hexagonal close-packed La (+1.6% biaxial strain in the (0001) plane, other dimensions held) was studied in r2SCAN meta-GGA, where its average nearest-neighbor distance ⟨dNN⟩ equals 3.746 angstrom, its shortest La–neighbor distance in the first coordination shell equals 3.746 angstrom and its maximum first-shell bond length around lanthanum equals 3.884 angstrom.